At the HSEsol level, Ga1 La1 Te2 (space group R-3m, rhombohedral) shows an optical dielectric constant of 10.14, a lowest optical phonon frequency ω_opt(Γ) of 66 cm^-1 and a maximum zone-center phonon frequency with LO-TO splitting of 162 cm^-1. According to r²SCAN, As1 Ba1 Pd2 Sn1 (space group P4/nmm, tetragonal) has a V/N of 22.5 Å³/atom.